Calculated properties

formula  space group  case  functional  result
SnCu₂S₃  Cc, No. 9  -2.4% uniaxial strain parallel to [010]  DFT (LDA)  d_max from Sn to its first coordination shell 2.496 Å; avg. transverse strain εT 0.808 %
SnZnO₂  Imma, No. 74  P = 2 GPa  DFT-r2SCAN  d_max from Sn to its first coordination shell 2.202 Å; volume change -7.094 %
ottemannite Sn₂S₃  -  -  rVV10  d_max from Sn to its first coordination shell 3.359 Å
SnSi3Ge4  Amm2  +2.4% biaxial strain in the (010) plane  DFT-PBE  d_max from Sn to its first coordination shell 2.632 Å; strain perpendicular to the (010) plane -1.086 %
TlI-type SnS  -  -  DFT-PBEsol  d_max from Sn to its first coordination shell 2.866 Å
SnTiBa₂O₆  Amm2, No. 38  +0.8% uniaxial strain parallel to [100]  DFT-PBEsol  d_max from Sn to its first coordination shell 2.102 Å; avg. transverse strain εT -0.249 %
ordered Sn₀.₄Ge₀.₆Se₀.₄Te₀.₆  Cm, No. 8  +3% (001) biaxial strain  DFT-PBEsol  d_max from Sn to its first coordination shell 3.278 Å; strain perpendicular to the (001) plane -1.154 %
Sn5S2Se2Te  Imm2  -1.5% biaxial strain in the (010) plane  DFT-PBEsol  d_max from Sn to its first coordination shell 3.068 Å; strain perpendicular to the (010) plane 0.260 %
ordered Sn₀.₂₅Si₀.₇₅O₂  Cmmm, No. 65  -  DFT (LDA)  d_max from Sn to its first coordination shell 1.999 Å
Sn₆SSe₅  Amm2, No. 38  -  rev-vdW-DF2  d_max from Sn to its first coordination shell 3.041 Å
ordered SnGe₀.₅Si₁.₅N₄  Pm, No. 6  +2.4% (001) biaxial strain  DFT-PBEsol  d_max from Sn to its first coordination shell 2.057 Å; strain perpendicular to the (001) plane -1.913 %
ordered SnCdSe₀.₅Te₁.₅  Pmm2, No. 25  -  rev-vdW-DF2  d_max from Sn to its first coordination shell 3.218 Å